Crystal, Case, Method, Remark, Reverse activation energy relative to the separately adsorbed products [eV]
reaction SiN(CH3)2* → N(CH3)2* + Si* on Ru/Si-terminated CsCl-type RuSi(110) precovered with 6.2 C per nm², 0.97 nm² cell, RPBE//rev-vdW-DF2, "the surface itself rearranges; the saddle has no imaginary mode on a rigid slab; the layer rearranges into a higher form than its reference, and a lower one may exist; may include a further rebuilding of the surface; the barrier may be too low, as DFT didn't follow the whole path; the saddle is mainly another motion than the bond's breaking", 1.17
the reaction Si3H8* + F* → SiH3SiH2SiH2* + HF* on Si-terminated IrSi(011) (axes b < a < c) precovered with 5.1 F per nm², 1.57 nm² cell, rev-vdW-DF2, "this method missed its lab check on clean surfaces' barriers; the barrier may be too high, as the path starts above the reactants' lowest state; the layer rearranges into a higher form than its reference, and a lower one may exist; only an estimate, as no saddle converged; further bonds break past the saddle", 1.96
the reaction NH3* → NH2* + H* on Mo(110) precovered with 2.3 acac per nm², "1.75 nm² cell, acac: acetylacetonate", r²SCAN+rVV10//rev-vdW-DF2, the same calculation in rev-vdW-DF2 missed its lab check on clean surfaces' barriers; the layer rearranges into a lower form than its reference; the layer has a lower arrangement that the search missed, 1.59
reaction Si2H6* + F* → SiH3SiH2* + HF* on Si-terminated PtSi(011) (axes b < a < c) precovered with 5.1 F per nm², 1.58 nm² cell, RPBE//rev-vdW-DF2, "the surface itself rearranges; only an estimate, as no saddle converged", 1.72